| Formula | Symmetry | System | Theory | Remark | Result |
|---|---|---|---|---|---|
| w-aluminum nitride | - | Vac_Al–S_N, charge +1, spin 3/2, about Cs symmetry, nucleus: S with 3 Al at 2.26 to 2.30 Å, part of the defect, 2.93 Å from the atom with the most spin | HSE06 | the ground state is unsure | quadrupole coupling eQVzz/h of ³³S -3.85 MHz; field-gradient asymmetry η 0.01; net spin on the atom (in its Voronoi cell) 0.152 electrons; net s spin on the atom (in its PAW sphere) 0.021 electrons; net p spin on the atom (in its PAW sphere) 0.096 electrons; net d spin on the atom (in its PAW sphere) 0.005 electrons |
| diamond-cubic germanium | Fd-3m, no. 227 | Si_Ge–S_Ge, at the measured lattice, charge +1, spin 1/2, about Cs symmetry, nucleus: S with 1 Si at 2.26 Å and 2 Ge at 2.45 Å, part of the defect, 2.97 Å from the atom with the most spin | PBEsol on HSE06 geometries | - | quadrupole coupling eQVzz/h of ³³S 14.9 MHz; net spin on the atom (in its Voronoi cell) 0.079 electrons |
| α-quartz SiO2 | P3221 | S on O's site next to Sn on Si's site, charge +1, spin 1/2, about C1 symmetry, nucleus: S with 1 Si at 2.17 Å and 1 Sn at 2.45 Å, part of the defect and with the most spin | r2SCAN on HSE06 geometries | - | quadrupole coupling eQVzz/h of ³³S -28.9 MHz; net spin on the atom (in its Voronoi cell) 0.800 electrons |
| 4H-silicon carbide | - | complex formed by a vanadium substitutional on Si and a S substitutional on C, 4H polytype, charge +1, spin 1, on the quasi-cubic site of C and the quasi-cubic site of Si, about C3v symmetry, nucleus: S with 3 Si at 2.18 Å and 1 V at 2.31 Å, part of the defect, 2.31 Å from the atom with the most spin | PBEsol on HSE06 geometries | - | quadrupole coupling eQVzz/h of ³³S 6.01 MHz; net spin on the atom (in its Voronoi cell) 0.058 electrons |
| C | Fd-3m | Mg on C's site next to S on C's site, charge -1, spin 1/2, about Cs symmetry, nucleus: S with 3 C at 1.71 to 1.84 Å and 1 Mg at 2.12 Å, part of the defect and with the most spin | DD-PBE0 on HSE06 geometries | this charge is never the stable one; probably depends on the cell's size; the sign means little, as η is near 1 | quadrupole coupling eQVzz/h of ³³S -23.9 MHz |
| ZB indium phosphide | - | S_P–O_P, charge +1, spin 1/2, about Cs symmetry, nucleus: S with 4 In at 2.63 to 2.72 Å, part of the defect, 2.72 Å from the atom with the most spin | r2SCAN on HSE06 geometries | this charge is never the stable one | quadrupole coupling eQVzz/h of ³³S 2.49 MHz; net spin on the atom (in its Voronoi cell) 0.029 electrons |
| wurtzite gallium nitride | - | S_N–Cd_Ga, charge +1, spin 1/2, about C1 symmetry, nucleus: S with 3 Ga at 2.22 to 2.24 Å and 1 Cd at 2.40 Å, part of the defect, 3.48 Å from the atom with the most spin | DD-PBE0 on HSE06 geometries | - | quadrupole coupling eQVzz/h of ³³S 6.44 MHz; net spin on the atom (in its Voronoi cell) 0.017 electrons |